| Crystal | Symmetry | Case | Theory | Vacuum work function [eV] |
|---|---|---|---|---|
| CPbZr3 | Pnma, orthorhombic | (1 0 0) face | r²SCAN | 3.0 |
| Pd2SrZn3 | P6/mmm, hexagonal | (21-32) face | r²SCAN | 3.5 |
| B2 AlPt | - | (1 1 0) face | r²SCAN | 4.8 |
| BaCu3Sb2 | C2/m | (20-5) surface | r²SCAN | 2.9 |
| BiCsHg2 | Pnma, orthorhombic | (1 0 0) face | r²SCAN | 2.5 |
| MoN2Ta | Pmmn, orthorhombic | (1 0 1) face | r²SCAN | 4.2 |
| Zr2CSe MAX phase | P63/mmc | (10-12) surface | PBEsol | 3.2 |
| CaHf2N3 | Pnma, orthorhombic | (1 0 1) face | r²SCAN | 1.4 |
| Ni3RuSc4 | P4/mmm, tetragonal | (1 1 0) face, no spin | r²SCAN | 3.8 |
| Hf2ReB2 | P4/mbm | (301) surface | r²SCAN | 3.9 |
| B2 FeRh | Pm-3m | (211) surface | r²SCAN | 4.3 |
| HfTi3N2 | Amm2 | (010) surface | r²SCAN | 3.6 |
| RuSb2Zr5 | I4/mcm, tetragonal | (1 1 0) face | PBEsol | 4.0 |
| Co2Nb4PdS12 | C2/m, monoclinic | (4 0 -3) face, no spin | r²SCAN+rVV10 | 6.0 |
| CaGe2Pd5 | I4/mmm, tetragonal | (1 1 4) face | r²SCAN | 4.2 |
| Au2BaPt3 | P6/mmm, hexagonal | (10-10) face | r²SCAN | 2.8 |
| Ni2PZn | Pnma, orthorhombic | (2 0 1) face, no spin | r²SCAN | 4.8 |
| Zr3Si | P42/n | (510) surface | r²SCAN | 3.5 |
| Cr3N2 | R-3c, rhombohedral | (01-12) face | r²SCAN | 3.8 |
| Ba2PdSr | Pnma, orthorhombic | (0 3 1) face | r²SCAN | 2.5 |
| Sc3MgAg4 | R-3m | (12-38) surface | r²SCAN | 3.5 |
| 6H-AlCaSi | - | (10-16) face | r²SCAN | 3.9 |
| AgPd3S4 | P4_2/m, tetragonal | (1 0 1) face | r²SCAN | 5.5 |
| NaHf3N4 | P63/mmc | (0001) surface | r²SCAN | 2.5 |